First-principles data

ordered AlAs0.25Sb0.75 (Pmm2); HSE06; calculated energy band gap 1.46 eV